Task: estimate the PET-OMAD-S (machine-learned potential) result for Hf3Ti2N5 (R-3m) (under biaxial strain of -2.25% in the (0001) plane).
Answer: average volume per atom 10.3 Å^3/atom

Task: estimate the PBE+U result for MnTa2O6 (P42/mnm).
Answer: unit-cell edge length a 4.835 Å and c-axis lattice parameter 9.383 Å
When it is measured, a = 4.773, c = 9.31 Å (trirutile).

Q: What does r2SCAN give for La2BiAlO6 (P-6m2)?
A: The hole conductivity effective mass (directional harmonic mean) is 1.057 m0.

Q: What does vdW-DF-C09 give for LaScB2O6 (R-3)?
A: The theoretical direct gap Eg,dir is 4.791 eV.